Calculated properties

Calculations on Si-N bond breaking in silicon nitride (modeled by the cluster Si(NHSiH3)2(OH)-NHSiH3) by an aqueous etchant of HF plus H3PO4 (3 additional explicit water molecules, 1 M preassociated etchant, associative pathway) with r²SCAN-D4/SMD//B3LYP-D4 (remark: this method missed its lab check) yield a Gibbs free energy of the third intermediate (adduct) relative to the separated reactants at 25 °C of -36.4 kJ/mol, a ΔG for forming the fourth intermediate, an adduct, from the isolated reactants at 25 °C of -18.6 kJ/mol, a ΔG(TS4) vs. separated reactants (Si–O cleavage, 25 °C) of 26.7 kJ/mol, a G(fifth intermediate, adduct) − G(separated reactants) at 25 °C of -11.4 kJ/mol, a free energy of the sixth intermediate, an adduct, with respect to the isolated reactants at 25 °C of -14.0 kJ/mol and a free energy of TS5 (Si-N bond breaking) at 25 °C with respect to the separated reactants of 0.4 kJ/mol.